Computed values

crystal & symmetry & functional & result \\
\hline
PrCo2B2 & I4/mmm & r²SCAN & electrons per atom (filled shells, Pr 5d) 2.1; band centre from the Fermi level (filled shells, Pr 5d) -2.84 eV; electrons per atom (filled shells, Co 3d) 7.8; band centre from the Fermi level (filled shells, Co 3d) -2.36 eV; electrons per atom (filled shells, B 2p) 2.5; band centre from the Fermi level (filled shells, B 2p) -3.38 eV \\
PdNb2Se2S4 & #12 & r2SCAN+rVV10 & electrons per atom (filled shells, Pd 4d) 8.8; band centre from the Fermi level (filled shells, Pd 4d) -3.51 eV; electrons per atom (filled shells, Nb 4d) 3.9; electrons per atom (filled shells, Se 4p) 4.3; band centre from the Fermi level (filled shells, Se 4p) -2.93 eV; electrons per atom (filled shells, S 3p) 4.4 \\
Co3Y3Si7 & #38 & r²SCAN & electrons per atom (filled shells, Y 4d) 2.3; band centre from the Fermi level (filled shells, Y 4d) -3.05 eV; electrons per atom (filled shells, Co 3d) 8.1; band centre from the Fermi level (filled shells, Co 3d) -1.94 eV; electrons per atom (filled shells, Si 3p) 2.8; band centre from the Fermi level (filled shells, Si 3p) -3.89 eV \\
Mn3CuBr8 & #12 & r2SCAN+U+rVV10 & electrons per atom (filled shells, Cu 3d) 9.5; band centre from the valence band top (filled shells, Cu 3d) -2.42 eV; electrons per atom (filled shells, Mn 3d) 5.2; band centre from the valence band top (filled shells, Mn 3d) -3.39 eV; electrons per atom (filled shells, Br 4p) 5.5; band centre from the valence band top (filled shells, Br 4p) -2.44 eV \\
Ca2AgCs3F9 & #12 & r²SCAN & electrons per atom (filled shells, Cs 5p) 5.9; band centre from the valence band top (filled shells, Cs 5p) -5.94 eV; electrons per atom (filled shells, Ag 4d) 9.3; band centre from the valence band top (filled shells, Ag 4d) -2.45 eV; electrons per atom (filled shells, F 2p) 5.8; band centre from the valence band top (filled shells, F 2p) -2.43 eV \\
In2Ba3O4S2 & #139 & r²SCAN & electrons per atom (filled shells, O 2p) 5.1; band centre from the valence band top (filled shells, O 2p) -1.80 eV; electrons per atom (filled shells, S 3p) 5.2; band centre from the valence band top (filled shells, S 3p) -1.10 eV \\
In2FeLa & #63 & r²SCAN & electrons per atom (filled shells, In 5s) 1.2; band centre from the Fermi level (filled shells, In 5s) -5.62 eV; electrons per atom (filled shells, In 5p) 2.2; band centre from the Fermi level (filled shells, In 5p) -2.33 eV \\
Ga4Pt3Ba & #123 & r²SCAN & electrons per atom (filled shells, Ba 5p) 5.9; band centre from the Fermi level (filled shells, Ba 5p) -13.23 eV; electrons per atom (filled shells, Pt 5d) 9.1; band centre from the Fermi level (filled shells, Pt 5d) -3.50 eV; electrons per atom (filled shells, Ga 4s) 1.2; band centre from the Fermi level (filled shells, Ga 4s) -6.59 eV \\
Au3TiLa2Ge4 & #115 & r²SCAN & electrons per atom (filled shells, La 5d) 2.1; band centre from the Fermi level (filled shells, La 5d) -2.88 eV; electrons per atom (filled shells, La 4f) 0.2; band centre from the Fermi level (filled shells, La 4f) -1.99 eV; electrons per atom (filled shells, Ti 3d) 2.8; band centre from the Fermi level (filled shells, Ti 3d) -1.49 eV \\
Y2Pt3AgGa4 & P-4m2 & r²SCAN & electrons per atom (filled shells, Y 4d) 1.9; band centre from the Fermi level (filled shells, Y 4d) -2.55 eV; electrons per atom (filled shells, Pt 5d) 9.0; band centre from the Fermi level (filled shells, Pt 5d) -3.67 eV; electrons per atom (filled shells, Ag 4d) 9.7; band centre from the Fermi level (filled shells, Ag 4d) -5.50 eV \\
C4H6N4O7 & #2 & r2SCAN+rVV10 & electrons per atom (filled shells, N 2p) 2.4; band centre from the valence band top (filled shells, N 2p) -6.99 eV \\
AuSbP2F12 & #14 & r2SCAN+rVV10 & electrons per atom (filled shells, Au 5d) 9.6; band centre from the valence band top (filled shells, Au 5d) -1.86 eV; electrons per atom (filled shells, Sb 5s) 0.6; band centre from the valence band top (filled shells, Sb 5s) -8.61 eV; electrons per atom (filled shells, Sb 5p) 0.8; band centre from the valence band top (filled shells, Sb 5p) -5.36 eV \\
GaPtTb & #62 & r²SCAN & electrons per atom (filled shells, Tb 5d) 2.1; band centre from the Fermi level (filled shells, Tb 5d) -2.85 eV; electrons per atom (filled shells, Pt 5d) 8.9; band centre from the Fermi level (filled shells, Pt 5d) -3.68 eV; electrons per atom (filled shells, Ga 4s) 1.2; band centre from the Fermi level (filled shells, Ga 4s) -6.80 eV \\
Ga4PdIr3Sr2 & #115 & r²SCAN & electrons per atom (filled shells, Ga 4p) 2.2; band centre from the Fermi level (filled shells, Ga 4p) -3.27 eV \\
AuPt4Pu & #216 & r²SCAN & electrons per atom (filled shells, Au 5d) 9.7; band centre from the Fermi level (filled shells, Au 5d) -3.86 eV \\
Al2Zn4Hf3 & #12 & r²SCAN & electrons per atom (filled shells, Hf 5d) 3.5; band centre from the Fermi level (filled shells, Hf 5d) -2.11 eV; electrons per atom (filled shells, Zn 3d) 9.9; band centre from the Fermi level (filled shells, Zn 3d) -7.50 eV; electrons per atom (filled shells, Al 3p) 2.9; band centre from the Fermi level (filled shells, Al 3p) -3.04 eV \\